Computed values

YBiTe [P4/nmm], wavelength: 633, thickness: 10
functional: DFT-PBE
C* value in CIELAB colour space: 8
planar-surface αs: 48 %
luminous transmittance in daylight (10 nm film): 34 %
width of the photon-energy range with indefinite permittivity: 1.18 eV
reflectance contrast between polarisations at 633 nm: 8 points